First-principles data

* SnTe (space group Pnma, orthorhombic): r2SCAN+rVV10 (remark: doubtful: the gap is so narrow that the bands may be inverted) electron effective mass 0.18 electron masses
* TiZrHfCo₆Si₆ (space group Fmm2, orthorhombic): GGA-PBEsol density of states within about 0.4 eV of the Fermi level 0.583 states/eV per atom, energy of mixing from Co6HfZr2Si6 and Co6HfTi2Si6 in the Fmmm structure 1.799 meV/atom
* BiZnSrF (space group P4/nmm, tetragonal), S_Bi defect, substituted fraction x = 1/8: SOGGA calculated gap between filled and empty levels 0.000 eV
* ZnIrCa₄(001) slab (space group C2/c, monoclinic), thickness t = 8.2 Å: HSE06 hybrid DFT work function 2.91 eV
* Sn₄MnMg (space group Fmmm, orthorhombic), Fe_Mn defect, substituted fraction x = 1/4: GGA-PBEsol substitution energy -0.18 eV
* Sn₄Mn₆LaGe₂(101̄1) slab (space group P6/mmm, hexagonal), thickness t = 8.1 Å: r2SCAN meta-GGA magnetic moment 1.83 μB per atom
* RuMo₂TiN₄(112̄0) slab (space group P3̄m1, trigonal), thickness t = 5.7 Å: GGA-PBEsol work function 4.12 eV
* Al₇GaN₇As (space group Pm, monoclinic), Va_Al (q = 0) defect (site 1 of 7), 32-atom simulation cell: HSE06 hybrid DFT (remark: doubtful: the moment doesn't fit the electron count, so bands are partly filled on this k-mesh) calculated widest gap near the Fermi level 0.639 eV, calculated gap between filled and empty levels 0.000 eV, net spin moment of the cell 2 μB, largest spin moment on one atom 0.443 μB
* Cd5ZnSTe5 (space group Pmm2), neutral Cd interstitial, 24-atom cell, from the pure elements: HSE06 hybrid DFT (remark: doubtful: it includes the strain energy of another functional's geometry) formation energy 2.34 eV
* Ru₂SrSiP(100) slab (space group I4mm, tetragonal), thickness t = 4.1 Å: HSEsol (remark: doubtful: it includes the strain energy of another functional's geometry) surface energy 1.99 J/m²
* CuScSrTe₃(010) slab (space group P2₁/m, monoclinic), thickness t = 10.5 Å: HSEsol calculated band gap 1.32 eV
* AuInTe4 (space group P-1): MACE-MPA-0 (machine-learned potential) bulk modulus 30 GPa
* MgZn6O7 (space group Cm), neutral O vacancy (site 7 of 7), 28-atom cell, from the pure elements: HSE06 hybrid DFT formation energy 4.95 eV
* Heusler SnFe₂Ti (space group Fm3̄m, cubic): r2SCAN meta-GGA (remark: doubtful: two programs disagree under PBEsol) refractive index at 589 nm 5.271, extinction coefficient at 589 nm 3.744, extinction coefficient at 193 nm 1.775
* Sn₂Fe₁₃Ge (space group P4/mmm, tetragonal): r2SCAN meta-GGA density of states within about 0.4 eV of the Fermi level 0.610 states/eV per atom, spin polarisation near the Fermi level -44.71 %, largest spin moment on one atom 2.838 μB, energy of mixing from Fe13Ge3 and Fe13Sn3 in the Pm-3m structure 7.784 meV/atom
* RuOsTe2Se2 (space group C2): PET-MAD-S 1.6 (machine-learned potential) formation energy -0.27 eV per atom
* Au2In (space group I4/mcm), (101) surface, 6.8 Å film: GAM (remark: doubtful: it includes the strain energy of another functional's geometry) surface energy 0.25 J/m²
* ordered PbCd₃Se₂Te₁.₅S₀.₅ (space group Fmm2, orthorhombic): GGA-PBEsol formation energy -0.40 eV per atom
* PtVB (space group Cmcm, orthorhombic): r2SCAN meta-GGA formation energy -0.67 eV per atom
* Ir₂HfMg(110) slab (space group P4/mmm, tetragonal), thickness t = 4.5 Å: HSE06 hybrid DFT (remark: doubtful) work function 4.25 eV
* HfS₃ (space group P2₁/m, monoclinic), Re_Hf defect, substituted fraction x = 1/8: rev-vdW-DF2 calculated gap between filled and empty levels 0.000 eV
* LaYCu2O2Te2 (space group P4mm), Br substituting for Te (site 1 of 2), 1 in 8: HSE06 hybrid DFT (remark: doubtful: it includes the strain energy of another functional's geometry) substitution energy 0.78 eV
* Mn₃TaTi₂(110) slab (space group P4/mmm, tetragonal), thickness t = 4.2 Å: r2SCAN meta-GGA (remark: doubtful: a missing or small moment may come from starting with too little spin, or none) mean distance to the nearest neighbour 2.377 Å, distance between the film's outermost nuclei 2.301 Å, shortest distance between two atoms 2.312 Å
* SnCsFBr₂ (space group P1̄, triclinic), Brᵢ (q = 0) defect, 30-atom simulation cell: r2SCAN meta-GGA calculated widest gap near the Fermi level 2.325 eV, calculated gap between filled and empty levels 0.496 eV